Calculated properties

Q: What does r2SCAN+U give for LiV3O3F7 in P1?
A: The saturation magnetization is 0.070 T.